| crystal | case | method | remark | Sn–Se bond distance, Sn coordination number 5 [Å] | shortest tin–tellurium distance for 5-coordinate tin [Å] | max d(Sn-Te) for CN(Sn) = 5 [Å] | shortest germanium–selenium distance for 5-coordinate germanium [Å] | max d(Ge-Se) for CN(Ge) = 5 [Å] | Ge–Te bond distance, Ge coordination number 5 [Å] |
|---|---|---|---|---|---|---|---|---|---|
| SnGeSeTe monolayer of the SnS structure type whose top side carries Ge and Se and whose bottom side carries Sn and Te | optimized after seeding polar displacements | r²SCAN+rVV10 | not checked against measurements; another form is lower than the polar one | 2.69 | 2.95 | 3.38 | 2.65 | 3.74 | 2.73 |